Simulation summary

## cubic K3Sb, at 3 GPa
PBE+D3 results
lowest ω_opt(Γ) (< 0 if imaginary): 85.74 cm⁻¹

## ZrTi2MoSi8 (C222), -2.4% uniaxial strain along [001]
PW91 results
DOS within ~0.4 eV of EF: 0.354 states/eV per atom

## Ba2CuTeO6 (I4/mmm)
DFT (PBEsol) results
polycrystalline shear wave velocity: 2.330 km s⁻¹
elastic Debye temperature θD: 328.2 K

## BaPb3 intermetallic (Pm-3m, cubic)
MACE-MPA-0 (machine-learned potential) results
formation energy from the elements: -0.35 eV per atom
experiment: BaPb3 (R-3m): formation enthalpy -0.455 eV/atom (298 K)